{"formula": "tetragonal Ag1 As1 In2 Se2", "sg": "I-4m2", "case": "(100)-oriented surface, 6.4 Å film", "xc": "PBEsol", "calculated VBM–CBM gap [eV]": 0.0}
{"formula": "cubic Ir1 Nb1 Pb1", "sg": "F-43m", "xc": "HISS", "calculated VBM–CBM gap [eV]": 1.7}
{"formula": "Mg3 Pd1 Zn1", "case": "(110) thin film, about 9 Å thick (on the ordered crystal's own axes), with Cd for the outermost Mg", "xc": "HSE06", "calculated VBM–CBM gap [eV]": 0.0}
{"formula": "monoclinic ordered In0.25Al0.75As0.25Sb0.75", "sg": "Cm", "case": "(010)-oriented surface, 6.5 Å film", "xc": "HSE06", "calculated VBM–CBM gap [eV]": 0.7}
{"formula": "orthorhombic Ag2 In1 Mg8", "sg": "Imm2", "case": "(010)-oriented surface, 14.2 Å film", "xc": "HSE06", "calculated VBM–CBM gap [eV]": 0.0}
{"formula": "InAl3PAs3", "sg": "P3m1", "case": "(11-20) surface, 6.1 Å film", "xc": "HISS", "calculated VBM–CBM gap [eV]": 1.9}
{"formula": "Mn2 Ta3 W1", "case": "(101) thin film, about 12 Å thick ({310} on the underlying cubic axes), with Cr for the outermost Mn", "xc": "HISS", "calculated VBM–CBM gap [eV]": 0.0}
{"formula": "SrCa2Au", "sg": "P4mm", "case": "(110) surface, 5.3 Å film", "xc": "r²SCAN", "calculated VBM–CBM gap [eV]": 0.0}
{"formula": "Rb5H3Cl2", "sg": "C2/m", "case": "(100) surface, 18.7 Å film", "xc": "HSE03", "calculated VBM–CBM gap [eV]": 2.5}
{"formula": "zinc-blende MgTe", "xc": "HSE06@PBE", "calculated VBM–CBM gap [eV]": 3.2, "measured": "band gap 3.4 eV (zincblende, direct, low temperature)"}
{"formula": "monoclinic Ir1 Si1 Te1", "sg": "P21/c", "case": "(001)-oriented surface, 8.7 Å film", "xc": "HSE12s", "calculated VBM–CBM gap [eV]": 0.0}
{"formula": "cubic Ag1 In1 La1 Mg1", "sg": "F-43m", "case": "(110)-oriented surface, 12.9 Å film", "xc": "HSE03+SOC", "calculated VBM–CBM gap [eV]": 0.0}
{"formula": "rhombohedral ordered Mg0.25Hg0.5Zn0.25Te", "sg": "R3m", "xc": "HLE16", "calculated VBM–CBM gap [eV]": 0.6}
{"formula": "tetragonal Bi1 Pd4 Pt4", "sg": "I4/mmm", "case": "(100)-oriented surface, 4.2 Å film", "xc": "HISS", "calculated VBM–CBM gap [eV]": 0.0}
{"formula": "Ag2SbTe2Se", "sg": "Cmc21", "xc": "HSE06", "calculated VBM–CBM gap [eV]": 0.0}
{"formula": "Rb2CdZn2O4", "sg": "C2/m", "case": "(110) surface, 9.8 Å film", "xc": "r2SCAN+D4", "remark": "doubtful: the cells may differ in a second way, such as a distortion that only some of them made, so their differences needn't come from the stated change", "calculated VBM–CBM gap [eV]": 2.1}